DFT results

monoclinic W3Te4Se2 in C2/c, #15 by the study of doping limits (r2SCAN+rVV10, against HSE06's band edges) → n-type doping limit below the conduction-band bottom -0.82 eV
orthorhombic LuYS3 in Pnma, #62 by the study of doping limits (r2SCAN+rVV10, against HSE06's band edges) → n-type doping limit below the conduction-band bottom 0.31 eV
4H-aluminum nitride by the study of doping limits (r2SCAN, against HSE06's band edges) → n-type doping limit below the conduction-band bottom -0.65 eV, p-type doping limit above the valence-band top 0.39 eV
rhombohedral Ga2(CN2)3 in R-3c, #167 by the study of doping limits (r2SCAN, against HSE06's band edges) → n-type doping limit below the conduction-band bottom -0.10 eV